Simulation summary

Ni2FeO2(BO3) (Pbam)
functional: r²SCAN+U
m_e* (DOS): 4.9 m_0
effective conduction band density of states (300 K): 2.7e+20 cm^-3
splitting between the lowest CB and the next like-spin CB: 0.00 eV
separation between the spin-up and spin-down conduction band minima: 1.49 eV
hole effective mass: 1.8 m_0
valence-band density-of-states effective mass: 2.3 m_0

As2Te (P-3m1)
functional: r²SCAN+rVV10
ρλ along the worst axis: 235 ×10⁻¹⁶ Ω m²

KBS3 (P21/c)
functional: HSE06
calculated E_gap: 3.41 eV

neptunium (Np) (Pnma)
functional: r2SCAN
interband part of Im ε(ω) at a photon energy of 0.5 eV: 114
interband part of Im ε(ω) at a photon energy of 0.75 eV: 90
interband part of Im ε(ω) at a photon energy of 1 eV: 77
interband part of Im ε(ω) at a photon energy of 1.25 eV: 66
interband part of Im ε(ω) at a photon energy of 1.5 eV: 59
interband part of Im ε(ω) at a photon energy of 2 eV: 42